Calculated properties

[PBEsol] CuSnSbSe3 (No. 11): bulk modulus = 41 GPa
[r2SCAN] Hf2ZrNi4Si4 (Immm): bulk modulus = 186 GPa